DFT results

Lu3InS2O4 (space group P1)
functional: DFT (PBEsol)
mean electron mass: 0.38 electron masses

MgPb4Se5 (space group C2/m)
functional: DFT (r2SCAN)
mean electron mass: 0.22 electron masses

Mg4ZrTiO8 (space group P-1)
functional: TM
remark: doubtful
mean electron mass: 3.17 electron masses

wolframite-type MgWO4
functional: DFT (PBEsol)
mean electron mass: 2.26 electron masses